Computed values

We ran r2SCAN meta-GGA on Ga₂La₆BC (Cm) (remark: doubtful: the cell and its end members may not have kept one structure) and found that its energy of mixing from La3GaC and La3GaB in the C2/m structure is 0.570 meV/atom.